First-principles data

hybrid DFT (HSE06) predicts that NiPtCoSi3 (R3m, rhombohedral) has a mean density of states in a window of roughly ±0.2 eV centred on EF of 0.367 states/eV per atom.